First-principles data

r2SCAN meta-GGA gives GdSiBO5 (#14) (remark: without scattering by spins) a lattice thermal conductivity along the a axis at room temperature from the Boltzmann transport equation with r2SCAN of 5.42 W m-1 K-1, a BTE-calculated b-direction phonon thermal conductivity κ_ph at room temperature in r2SCAN of 6.24 W m-1 K-1, a c-axis lattice thermal conductivity at room temperature from the Boltzmann transport equation with r2SCAN of 6.76 W m-1 K-1, a direction-averaged phonon thermal conductivity of the isotopically pure crystal at room temperature from the Boltzmann transport equation with r2SCAN of 6.21 W m-1 K-1 and a max. principal κ_L (300 K, BTE, r2SCAN) of 6.87 W m-1 K-1.

r2SCAN meta-GGA gives the Ca-Ni-Al compound CaNi2Al8 (#55) a calculated bandgap of 0.00 eV.

r2SCAN meta-GGA predicts that the cobalt nickel silicide Co3NiSi8 (#221) has a shear modulus of 85 GPa and a Young modulus of 223 GPa.

r²SCAN+rVV10 predicts that BiInSe3 (R3m) has a shear modulus of 15 GPa and a Young modulus of 39 GPa.

r²SCAN+rVV10 predicts that LiSb2S4 (#227) has a magnetic moment per atom of 0.00 μ_B/atom.

r²SCAN+U predicts that NiCo2(PO4)2 (#12) has a bulk modulus B of 170 GPa.

r²SCAN+U gives Cu3GeO4 (#12) (remark: the magnetic order is undecided) a magnetic moment per atom of 0.12 μ_B/atom.

r²SCAN+rVV10 predicts that ordered CsMg0.5Hg0.5Br3 (#225) has a formation energy per atom of -1.51 eV atom⁻¹.